Simulation summary

crystal, space group, method, result
CaAg2Zn9, R-3m, r2SCAN, hyperbolic window width 0.00 eV; mean imaginary dielectric constant ε₂ due to interband transitions at wavelengths of 800 to 2500 nm 57
Ag2FeGeSe4, Pmn21, r2SCAN, n(Ag 4d) per atom summed over filled states 9.8; centroid of the occupied Ag 4d PDOS (E_VBM = 0) -3.65 eV; n(Fe 3d) per atom summed over filled states 6.4; centroid of the occupied Fe 3d PDOS (E_VBM = 0) -3.08 eV; n(Ge 4s) per atom summed over filled states 1.3; centroid of the occupied Ge 4s PDOS (E_VBM = 0) -9.94 eV
VOF3, Cmc2_1, r²SCAN+rVV10, electron band mass 3.70 m0
SrYCr2O8, F222, r²SCAN+U, VB effective density of states at 300 K 1e+21 cm⁻³; separation of the two highest valence bands in the VBM spin channel 2.16 eV; magnitude of the VBM offset between spin channels 2.15 eV
Ba4GaSn3, Pmm2, r2SCAN, mean atomic volume 39.0 Å³/atom
Pd8AlGe2, Immm, r2SCAN, nearest-neighbour Pd–Ge distance 2.55 Å; nearest-neighbour Pd–Al distance 2.57 Å
Co3Pt, Pmmm, r2SCAN, imaginary part of the interband dielectric function at 3 eV 16; imaginary part of the interband dielectric function at 5 eV 5.9
FrIrO3, P6_3/mmc, r2SCAN, imaginary part of the interband dielectric function at 3 eV 1.7; imaginary part of the interband dielectric function at 5 eV 1.3